Simulation summary

Task: estimate the DFT-HSE06 result for the zirconium–strontium complex (Zr_Hf–Sr_Hf) in monoclinic HfO₂ (charge -1, spin 1/2, about C1 symmetry, nucleus: Hf with 7 O at 2.02 to 2.42 Å, 2.03 Å from the atom with the most spin) (remark: the isotropic part lacks core polarization).
Answer: smallest-magnitude principal value of the ¹⁷⁷Hf hyperfine tensor -23.1 MHz, ¹⁷⁷Hf principal hyperfine coupling constant (middle by magnitude) -24.0 MHz and ¹⁷⁷Hf HFC principal value A_ii (greatest in magnitude) -26.3 MHz

Task: estimate the HSE06 (relaxed in HSE06) result for interstitial O in amorphous In-Ga oxide (In:Ga = 2:1) (at a site where it rests at charge 0 as a peroxide ion, with O bonded to In at 2.18 Å, In at 2.23 Å, In at 2.26 Å, and O bonded to In at 2.17 Å, In at 2.43 Å, In at 2.56 Å) (remark: a learned potential made the glass; not checked against measurements, and a related check on crystals missed; one site in one model; a lower form of another sort isn't counted).
Answer: effective correlation energy U_eff -1.37 eV

Q: What does DFT-HSE06 give for the silicon–germanium complex (Siᵢ–Ge_Si) in diamond cubic Si (total spin moment of 0 μB in the +2 charge state and 1 μB in the +1 charge state) (remark: one charge is never the lowest (negative U))?
A: The ΔQ (+2/+1) is 2.89 amu^½ Å and the largest single-atom relaxation between charge states +2 and +1 is 0.47 Å.

Task: estimate the DFT-r2SCAN result for antipolar orthorhombic (Pbca) Hf0.5Zr0.5O2 with uncompensated vacancies on 1.56% of the O sites (clamped to the polar phase's (111) plane at -2% biaxial strain, in its own lowest orientation, one quasi-random Hf16Zr16O63 cell) (remark: not checked against measurements).
Answer: energy difference from the polar Pca2_1 film, E − E_film(Pca2_1) -19.7 meV per formula unit

Q: What does r2SCAN on HSE06 geometries give for Li on Al's site in wurtzite AlN (P63mc) (charge +1, spin 3/2, about C3v symmetry, nucleus: N with 4 Al at 1.87 to 1.94 Å, 3.13 Å from the atom with the most spin)?
A: The ¹⁴N quadrupole coupling constant e²qQ/h is 0.23 MHz and the spin density integrated over the atom's Voronoi cell is 0.028 electrons.

Task: estimate the detailed balance with unit sticking on RPBE//rev-vdW-DF2 result for AlFI2 adsorbed on Al-terminated D023-ZrAl3(110) (remark: the same calculation in rev-vdW-DF2 missed its lab check on binding energies).
Answer: common logarithm of the desorption rate coefficient k_des in s⁻¹ at 200 °C -0.1, common logarithm of the desorption rate coefficient k_des in s⁻¹ at 300 °C 3.0 and common logarithm of the desorption rate coefficient k_des in s⁻¹ at 400 °C 5.1

Q: What does HSE06 ΔSCF on r2SCAN+rVV10 geometries give for an O atom (in C2H6ClO3Si; bonded to O and C; accepting an H bond from O) of the adsorbed product of the step O-SiMe2Cl* + O3 → O-SiMeCl(OOOMe)* (earlier: SiMe2Cl2 binds at O-H and loses Cl as HCl) on hydroxylated α-cristobalite SiO₂(101) (single silanols, 4.9 OH/nm²) (areal coverage of 0.61 per square nanometer) (remark: not checked against measurements; the product may have lower forms; less sure, as electrons probably drifted into a level that the hole pulls down)?
A: The O 1s binding energy shift relative to O bonded to O in gas-phase O₃ is -1.65 eV.

Task: estimate the ωB97X-D3(BJ) result for the product complex of the gas-phase ligand exchange Hf(CH3O)4 + SiH2Cl2 → Hf(CH3O)3Cl + SiH2ClOCH3 (singlet).
Answer: r_Hf–O (bond cleaved in the reaction) 2.23 Å, Hf–O Mayer BO (bond cleaved in the reaction) 0.36, r_Si–Cl (bond cleaved in the reaction) 4.57 Å, Si–Cl Mayer BO (bond cleaved in the reaction) 0.00, d(Hf–Cl) for the bond formed by the reaction 2.39 Å and Mayer bond index of the Hf-Cl bond that the reaction creates 0.99

Task: estimate the DFT-r2SCAN result for an In atom (with a share of the trapped electrons; neighbours O at 2.17, 2.17, 2.18 and 2.48 Å; nearest metal Zn at 2.59 Å; 2.36 Å from the defect) at an O vacancy holding one H (charge -1; as H on metal; the missing O was bonded to 2 In and 2 Zn; nearest metals Zn at 2.0 Å, In at 2.0 Å, Zn at 2.2 Å, In at 2.4 Å and Zn at 3.1 Å) in amorphous phase of In-Ga-Zn-O with 5:1:6 cation stoichiometry (remark: such values missed their lab check, which had only other elements; a learned potential made the glass; it may ionize in a larger cell; metals trap two of the electrons, and in HSE06 such forms are almost never as stable as charge +1).
Answer: ¹¹⁵In nuclear quadrupole coupling constant (C_Q) -269 MHz and EFG tensor asymmetry 0.32

Q: What does rev-vdW-DF2 give for *CH₂C(O)CHCC → *CHC(O)CHCC + *H over Rh(100) (remark: this method missed its lab check)?
A: The intrinsic activation energy of the surface step, from the adsorbed reactant is 0.93 eV.

Q: What does DFT-PBEsol give for randomly placed W atoms on Ir sites in cubic Ir (Fm3̄m, No. 225) (5.8 for every 100 atomic sites of the perfect crystal)?
A: The ρ_calc is 22.5 g/cm^3 and the volume dilatation referred to a perfect lattice of as many sites (uncertain by no less than 0.5 percentage points) is 0.5 %.

Q: What does transition-state theory on RPBE//r2SCAN+rVV10 give for the reaction B-N-H* + BCl3 → B-N-BCl2* + HCl (next cycle's ligand exchange; following N-H* + BCl3 → N-BCl2* + HCl and then N-BCl2* + NH3 → N-BCl(NH2)* + HCl and then N-BCl(NH2)* + NH3 → N-B(NH2)2* + HCl; the grafted B is bonded to one NH of the surface) on NH₂/NH-terminated β-Si₃N₄(0001) (6.0 and 6.0 nm⁻², respectively) (simulation cell of area 1.50 nm²) (remark: r2SCAN+rVV10 missed its lab check on barriers)?
A: The log_10 k(100 °C) for barrier crossing by the adsorbed reactant (k in s⁻¹) is 9.5, the log_10 k(200 °C) for barrier crossing by the adsorbed reactant (k in s⁻¹) is 10.2, the log_10 k(300 °C) for barrier crossing by the adsorbed reactant (k in s⁻¹) is 10.6 and the log_10 k(400 °C) for barrier crossing by the adsorbed reactant (k in s⁻¹) is 11.0.

Q: What does LC-ωPBE-D3(BJ)/SMD//B3LYP-D4 give for the conversion of HCl and Zn(OH)(TeH)(H₂O)₂ to ZnCl(OH)(H₂O)₂ and TeH₂ in an aqueous medium (1 M undissociated species in pure water, implicit solvent only) (remark: checked against only a few measurements)?
A: The G(products) − G(reactants) at 25 °C is -32.4 kJ mol⁻¹.

Task: estimate the RPBE//rev-vdW-DF2 result for Si₂Cl₆* on Si-terminated CoSi₂(111) precovered by PF₃* at 1.8 nm⁻² (A = 1.12 nm²) (remark: the same calculation in rev-vdW-DF2 missed its lab check on clean surfaces).
Answer: binding energy to the surface (negative if bound) 0.32 eV and ΔE_ads relative to the clean surface (positive = weaker adsorption) -0.05 eV

Task: estimate the RPBE on rescaled rev-vdW-DF2 geometries result for near-surface F out-diffusion in Cu(100) (the most weakly bound atom of an adsorbed layer of 5.1 F atoms/nm² (3 per cell), with the others left on the surface, from its most stable site 2.15 to 4.3 Å deep to that on the surface) (remark: not checked against measurements; metastable, as a structure with another adatom moved lies lower; a lower route may have been missed; a lower minimum on the inner side makes the barrier from there higher; the saddle leads to a state with another adatom moved).
Answer: ZPE-uncorrected overall barrier 0.24 eV

Task: estimate the transition-state theory on rev-vdW-DF2 result for one Pd atom adsorbed on bare β-Mo₂N-type tetragonal W₂N(001) (remark: the same calculation in r2SCAN+rVV10 missed its lab check on barriers; the surface is metastable, as it has a lower form).
Answer: rate constant k_hop(25 °C) per path, second easiest direction 2.8e-12 s⁻¹, rate constant k_hop(100 °C) per path, second easiest direction 2.1e-07 s⁻¹, rate constant k_hop(250 °C) per path, second easiest direction 0.076 s⁻¹ and rate constant k_hop(400 °C) per path, second easiest direction 91 s⁻¹